Calculated properties

With DFT-PBE, we obtain for trigonal Al3PAs2 [P3m1, trigonal] a CBM effective mass of 0.32 m0.
Calculations on monoclinic ZrMoO5 [Pm, monoclinic] (+0.5% biaxial strain in the (010) plane) with revPBE (remark: doubtful: the k-points may have missed a band edge, or a crossing of bands) yield a CBM effective mass of 0.78 m0.
Calculations on monoclinic lanthanum scandate [P2_1/m, monoclinic] (on the lattice of LaYO3) with PW91 yield a CBM effective mass of 2.11 m0.
Calculations on rhombohedral Ga3Al2P5 [R3m, rhombohedral] with PBE+D4 yield a CBM effective mass of 0.37 m0.
Calculations on monoclinic SnGe3Si2N8 [Pm, monoclinic] (+1% biaxial strain in the (001) plane) with PBE+D3(BJ) yield a CBM effective mass of 0.30 m0.
Calculations on orthorhombic AlGaAsP [Pmm2, orthorhombic] with r2SCAN+rVV10 (remark: doubtful) yield a CBM effective mass of 0.37 m0.
Calculations on monoclinic Mg3N2O8 [P2_1/c, monoclinic] (+2% uniaxial strain along [001]) with PBE+D3 yield a CBM effective mass of 0.49 m0.
Calculations on tetragonal InGaAl2N4 [P-42m, tetragonal] (+3% biaxial strain in the (100) plane) with DFT (LDA) yield a CBM effective mass of 0.21 m0.